Calculated properties

At the r²SCAN+rVV10 level, the (100) surface of YCoSn (Pnma) (7.2 Å film) shows a workfunction of 4.4 eV.

At the PBEsol level, a (100)-oriented surface of monoclinic intermetallic La3IrPt2 (C2/m) (film 13.7 angstroms in thickness) shows a workfunction of 3.2 eV.

According to r²SCAN, a (001)-oriented surface of triclinic intermetallic Au3Ag2In2 (P-1) (film 19.8 angstroms in thickness) has a workfunction of 4.0 eV.

According to PBEsol, a (110)-oriented surface of cubic intermetallic VMo (Pm-3m) (film 10.7 angstroms in thickness) has a workfunction of 4.7 eV.